Calculated properties

Compound	Symmetry	Functional	Volume per atom [Å^3/atom]
Cu$_2$AgCo	C2/m	MACE-MPA-0 (machine-learned potential)	13.4